Computed values

- B$_6$Sb (#166): r2SCAN+rVV10 volumetric mass density 4.31 g/cc, decomposition energy ΔE$_d$ (compound minus competing phases) -1 meV per atom
- MnMo$_2$B$_2$ (#127): r2SCAN+rVV10 volumetric mass density 8.41 g/cc, decomposition energy ΔE$_d$ (compound minus competing phases) -62 meV per atom, E$_{coh}$ per atom 6.13 eV per atom, DOS at the Fermi level 0.33 per eV per atom
- RuAlO$_3$ (#13): DFT (r2SCAN) volumetric mass density 6.17 g/cc, decomposition energy ΔE$_d$ (compound minus competing phases) 95 meV per atom, E$_{coh}$ per atom 5.78 eV per atom, DOS at the Fermi level 0.12 per eV per atom
- NbAs3O3 (P-1), no spin: r2SCAN+rVV10 volumetric mass density 5.14 g/cc, E$_{coh}$ per atom 5.02 eV per atom, DOS at the Fermi level 0.108 per eV per atom
- Co$_2$SrGeO$_6$ (#63), ISPIN = 1: r2SCAN+U volumetric mass density 5.11 g/cc
- scandium orthoaluminate (ScAlO$_3$) (#148): DFT (r2SCAN) volumetric mass density 3.97 g/cc, decomposition energy ΔE$_d$ (compound minus competing phases) 70 meV per atom, E$_{coh}$ per atom 6.74 eV per atom [observed: ScAlO3 (perovskite, Pnma): density 4.28 g/cm³]
- CrScBa$_2$N$_4$ (#2): DFT (r2SCAN) volumetric mass density 5.18 g/cc, decomposition energy ΔE$_d$ (compound minus competing phases) 221 meV per atom, E$_{coh}$ per atom 4.95 eV per atom
- cadmium(II) fluoride (CdF$_2$) (#136): DFT (r2SCAN) volumetric mass density 5.46 g/cc, E$_{coh}$ per atom 3.39 eV per atom [observed: CdF2 (Fm-3m): cohesive energy 3.32 eV per atom (heats of formation); CdF2 (fluorite, Fm-3m): density 6.386 g/cm³ (295 K, X-ray)]
- Y2TaPdS6 (P21/m): r2SCAN+rVV10 volumetric mass density 5.93 g/cc, decomposition energy ΔE$_d$ (compound minus competing phases) 180 meV per atom, E$_{coh}$ per atom 5.49 eV per atom, DOS at the Fermi level 0.29 per eV per atom
- Tm$_2$BaO$_4$ (#62): DFT (r2SCAN) volumetric mass density 8.57 g/cc, decomposition energy ΔE$_d$ (compound minus competing phases) -4 meV per atom
- TcMoP$_2$ (#187): DFT (r2SCAN) volumetric mass density 7.50 g/cc, decomposition energy ΔE$_d$ (compound minus competing phases) 41 meV per atom, E$_{coh}$ per atom 5.29 eV per atom, DOS at the Fermi level 0.36 per eV per atom
- BaSe (Cmcm): r2SCAN+rVV10 volumetric mass density 5.61 g/cc, decomposition energy ΔE$_d$ (compound minus competing phases) 150 meV per atom, E$_{coh}$ per atom 4.71 eV per atom [observed: BaSe (Fm-3m): cohesive energy 800 kJ/mol (heats of formation); BaSe (cubic, Fm-3m): density 5.02 g/cm³ (298 K)]
- BaAuGaSe3 (Fdd2): DFT (r2SCAN) volumetric mass density 6.19 g/cc, decomposition energy ΔE$_d$ (compound minus competing phases) 4 meV per atom, E$_{coh}$ per atom 3.82 eV per atom
- MoYO$_3$ (#161): r2SCAN+U volumetric mass density 5.94 g/cc, decomposition energy ΔE$_d$ (compound minus competing phases) 37 meV per atom
- Ga4AlAs5 (R3m): DFT (r2SCAN) volumetric mass density 4.96 g/cc, decomposition energy ΔE$_d$ (compound minus competing phases) 1 meV per atom, E$_{coh}$ per atom 3.42 eV per atom
- NiLa$_2$O$_5$ (#14): r2SCAN+U volumetric mass density 6.99 g/cc, decomposition energy ΔE$_d$ (compound minus competing phases) 82 meV per atom, DOS at the Fermi level 0.15 per eV per atom
- Mg4In14Sb17 (I-4m2): r2SCAN+rVV10 volumetric mass density 5.29 g/cc, decomposition energy ΔE$_d$ (compound minus competing phases) 22 meV per atom, E$_{coh}$ per atom 2.84 eV per atom, DOS at the Fermi level 0.14 per eV per atom
- TiNpMgO$_6$ (#102): DFT (r2SCAN) volumetric mass density 6.37 g/cc, E$_{coh}$ per atom 6.20 eV per atom
- HfGaBO$_5$ (#14): DFT (r2SCAN) volumetric mass density 6.70 g/cc, E$_{coh}$ per atom 6.53 eV per atom
- HfInAg$_3$O$_5$ (#157): DFT (r2SCAN) volumetric mass density 7.73 g/cc, decomposition energy ΔE$_d$ (compound minus competing phases) 19 meV per atom, E$_{coh}$ per atom 4.82 eV per atom
- Y$_2$SbO$_5$ (#2): r2SCAN+rVV10 volumetric mass density 5.77 g/cc, decomposition energy ΔE$_d$ (compound minus competing phases) 73 meV per atom, E$_{coh}$ per atom 6.29 eV per atom
- Co3Cu3H2 (P-3m1): DFT (r2SCAN) volumetric mass density 8.55 g/cc, decomposition energy ΔE$_d$ (compound minus competing phases) 94 meV per atom, E$_{coh}$ per atom 3.72 eV per atom, DOS at the Fermi level 0.40 per eV per atom
- Ca2MoCu (Pmc21): DFT (r2SCAN) volumetric mass density 3.57 g/cc, decomposition energy ΔE$_d$ (compound minus competing phases) 91 meV per atom, E$_{coh}$ per atom 3.39 eV per atom, DOS at the Fermi level 0.79 per eV per atom
- Cd$_6$AgTlO$_8$ (#225): DFT (r2SCAN) volumetric mass density 8.71 g/cc, decomposition energy ΔE$_d$ (compound minus competing phases) 21 meV per atom, E$_{coh}$ per atom 3.19 eV per atom, DOS at the Fermi level 0.11 per eV per atom